Calculated properties

HSE06 + Boltzmann transport with a constant mean free path gives stage-1 LiC6 (geometry optimized at the r²SCAN level) (remark: not checked against measurements) a three-axis-averaged transverse orbital Δρ/ρ(0) at Bℓ = 100 T nm (ℓ the mean free path) of 0.50 %, a three-axis-averaged transverse orbital Δρ/ρ(0) at Bℓ = 1000 T nm (ℓ the mean free path) of 15 %, an orbital LMR at B × MFP = 100 T nm (mean of three axes) of 0.12 % and an orbital LMR at B × MFP = 1000 T nm (mean of three axes) of 4.9 %.
PBEsol + Boltzmann transport with a constant mean free path gives AlB2-type tantalum diboride (geometry optimized at the r²SCAN level) (remark: not checked against measurements) a three-axis-averaged transverse orbital Δρ/ρ(0) at Bℓ = 100 T nm (ℓ the mean free path) of 1.1 %, a three-axis-averaged transverse orbital Δρ/ρ(0) at Bℓ = 1000 T nm (ℓ the mean free path) of 25 %, an orbital LMR at B × MFP = 100 T nm (mean of three axes) of 0.47 % and an orbital LMR at B × MFP = 1000 T nm (mean of three axes) of 13 %.
PBEsol + Boltzmann transport with a constant mean free path gives PdAsS (P2_13) (geometry optimized at the r²SCAN level) (remark: not checked against measurements) a three-axis-averaged transverse orbital Δρ/ρ(0) at Bℓ = 100 T nm (ℓ the mean free path) of 2.1 %, a three-axis-averaged transverse orbital Δρ/ρ(0) at Bℓ = 1000 T nm (ℓ the mean free path) of 57 %, an orbital LMR at B × MFP = 100 T nm (mean of three axes) of 0.70 % and an orbital LMR at B × MFP = 1000 T nm (mean of three axes) of 14 %.
r2SCAN + SOC + Boltzmann transport with a constant mean free path predicts that TaNiAs (Pnma) (crystal structure from r2SCAN, cell edges b, a, c in order of increasing length) (remark: not checked against measurements) has a three-axis-averaged transverse orbital Δρ/ρ(0) at Bℓ = 100 T nm (ℓ the mean free path) of 8.0 %, a three-axis-averaged transverse orbital Δρ/ρ(0) at Bℓ = 1000 T nm (ℓ the mean free path) of 230 %, an orbital LMR at B × MFP = 100 T nm (mean of three axes) of 2.5 % and an orbital LMR at B × MFP = 1000 T nm (mean of three axes) of 29 %.
r2SCAN + SOC + Boltzmann transport with a constant mean free path gives HfCo3B2 (P6/mmm) (geometry optimized at the r²SCAN level) (remark: not checked against measurements; the lattice has imaginary phonons at 295 K in one or more functionals) a three-axis-averaged transverse orbital Δρ/ρ(0) at Bℓ = 100 T nm (ℓ the mean free path) of 1.9 %, a three-axis-averaged transverse orbital Δρ/ρ(0) at Bℓ = 1000 T nm (ℓ the mean free path) of 41 %, an orbital LMR at B × MFP = 100 T nm (mean of three axes) of 1.1 % and an orbital LMR at B × MFP = 1000 T nm (mean of three axes) of 19 %.
PBEsol + Boltzmann transport with a constant mean free path gives CaNi2P2 (I4/mmm) (geometry optimized at the r²SCAN level) (remark: not checked against measurements) a three-axis-averaged transverse orbital Δρ/ρ(0) at Bℓ = 100 T nm (ℓ the mean free path) of 0.37 %, a three-axis-averaged transverse orbital Δρ/ρ(0) at Bℓ = 1000 T nm (ℓ the mean free path) of 16 %, an orbital LMR at B × MFP = 100 T nm (mean of three axes) of 0.18 % and an orbital LMR at B × MFP = 1000 T nm (mean of three axes) of 9.8 %.
r2SCAN + SOC + Boltzmann transport with a constant mean free path predicts that Li2PdAl (F-43m) (geometry optimized at the r²SCAN level) (remark: not checked against measurements) has a three-axis-averaged transverse orbital Δρ/ρ(0) at Bℓ = 100 T nm (ℓ the mean free path) of 0.42 %, a three-axis-averaged transverse orbital Δρ/ρ(0) at Bℓ = 1000 T nm (ℓ the mean free path) of 18 %, an orbital LMR at B × MFP = 100 T nm (mean of three axes) of 0.17 % and an orbital LMR at B × MFP = 1000 T nm (mean of three axes) of 6.1 %.
PBEsol + Boltzmann transport with a constant mean free path gives Nb5Ga4 (P6_3/mcm) (geometry optimized at the r²SCAN level) (remark: not checked against measurements) a three-axis-averaged transverse orbital Δρ/ρ(0) at Bℓ = 100 T nm (ℓ the mean free path) of 5.2 %, a three-axis-averaged transverse orbital Δρ/ρ(0) at Bℓ = 1000 T nm (ℓ the mean free path) of 100 %, an orbital LMR at B × MFP = 100 T nm (mean of three axes) of 2.5 % and an orbital LMR at B × MFP = 1000 T nm (mean of three axes) of 28 %.
r2SCAN + Boltzmann transport with a constant mean free path predicts that Zr5AlPb3 (P6_3/mcm) (geometry optimized at the r²SCAN level) (remark: not checked against measurements) has a three-axis-averaged transverse orbital Δρ/ρ(0) at Bℓ = 100 T nm (ℓ the mean free path) of 4.5 %, a three-axis-averaged transverse orbital Δρ/ρ(0) at Bℓ = 1000 T nm (ℓ the mean free path) of 84 %, an orbital LMR at B × MFP = 100 T nm (mean of three axes) of 1.9 % and an orbital LMR at B × MFP = 1000 T nm (mean of three axes) of 27 %.
LAK + Boltzmann transport with a constant mean free path predicts that Zr5AlSb3 (P6_3/mcm) (geometry optimized at the r²SCAN level) (remark: not checked against measurements) has a three-axis-averaged transverse orbital Δρ/ρ(0) at Bℓ = 100 T nm (ℓ the mean free path) of 5.9 %, a three-axis-averaged transverse orbital Δρ/ρ(0) at Bℓ = 1000 T nm (ℓ the mean free path) of 120 %, an orbital LMR at B × MFP = 100 T nm (mean of three axes) of 3.1 % and an orbital LMR at B × MFP = 1000 T nm (mean of three axes) of 29 %.
r2SCAN + Boltzmann transport with a constant mean free path predicts that face-centered cubic lithium (geometry optimized at the r²SCAN level) (remark: not checked against measurements) has a three-axis-averaged transverse orbital Δρ/ρ(0) at Bℓ = 100 T nm (ℓ the mean free path) of 0.023 %, a three-axis-averaged transverse orbital Δρ/ρ(0) at Bℓ = 1000 T nm (ℓ the mean free path) of 0.72 %, an orbital LMR at B × MFP = 100 T nm (mean of three axes) of 0.032 % and an orbital LMR at B × MFP = 1000 T nm (mean of three axes) of 0.89 %.
r2SCAN + Boltzmann transport with a constant mean free path predicts that BaPtAs (P213) (r2SCAN structure) (remark: not checked against measurements; without dispersion, so weakly bound layers or chains may lie too far apart) has a three-axis-averaged transverse orbital Δρ/ρ(0) at Bℓ = 100 T nm (ℓ the mean free path) of 3.1 %, a three-axis-averaged transverse orbital Δρ/ρ(0) at Bℓ = 1000 T nm (ℓ the mean free path) of 160 %, an orbital LMR at B × MFP = 100 T nm (mean of three axes) of 0.53 % and an orbital LMR at B × MFP = 1000 T nm (mean of three axes) of 6.7 %.
r2SCAN + Boltzmann transport with a constant mean free path gives HfBeSi (P6_3/mmc) (geometry optimized at the r²SCAN level) (remark: not checked against measurements) a three-axis-averaged transverse orbital Δρ/ρ(0) at Bℓ = 100 T nm (ℓ the mean free path) of 8.8 %, a three-axis-averaged transverse orbital Δρ/ρ(0) at Bℓ = 1000 T nm (ℓ the mean free path) of 170 %, an orbital LMR at B × MFP = 100 T nm (mean of three axes) of 5.8 % and an orbital LMR at B × MFP = 1000 T nm (mean of three axes) of 62 %.
HSE06 + Boltzmann transport with a constant mean free path predicts that NaCu4S4 (P-3m1) (geometry optimized at the r²SCAN level) (remark: not checked against measurements) has a three-axis-averaged transverse orbital Δρ/ρ(0) at Bℓ = 100 T nm (ℓ the mean free path) of 0.99 %, a three-axis-averaged transverse orbital Δρ/ρ(0) at Bℓ = 1000 T nm (ℓ the mean free path) of 44 %, an orbital LMR at B × MFP = 100 T nm (mean of three axes) of 1.5 % and an orbital LMR at B × MFP = 1000 T nm (mean of three axes) of 32 %.
PBEsol + Boltzmann transport with a constant mean free path predicts that ScPtSi (Pnma) (crystal structure from r2SCAN, cell edges b, a, c in order of increasing length) (remark: not checked against measurements) has a three-axis-averaged transverse orbital Δρ/ρ(0) at Bℓ = 100 T nm (ℓ the mean free path) of 2.1 %, a three-axis-averaged transverse orbital Δρ/ρ(0) at Bℓ = 1000 T nm (ℓ the mean free path) of 44 %, an orbital LMR at B × MFP = 100 T nm (mean of three axes) of 1.3 % and an orbital LMR at B × MFP = 1000 T nm (mean of three axes) of 23 %.
PBEsol + Boltzmann transport with a constant mean free path gives C15 LuRh2 (Fd-3m) (geometry optimized at the r²SCAN level) (remark: not checked against measurements) a three-axis-averaged transverse orbital Δρ/ρ(0) at Bℓ = 100 T nm (ℓ the mean free path) of 2.8 %, a three-axis-averaged transverse orbital Δρ/ρ(0) at Bℓ = 1000 T nm (ℓ the mean free path) of 64 %, an orbital LMR at B × MFP = 100 T nm (mean of three axes) of 0.85 % and an orbital LMR at B × MFP = 1000 T nm (mean of three axes) of 13 %.